Computed values

CH3CH(CH3)OH* → CH3C(CH3)OH* + H* on W(110) by rev-vdW-DF2 (remark: not checked against measurements) -> reaction energy (each species adsorbed separately) -0.31 eV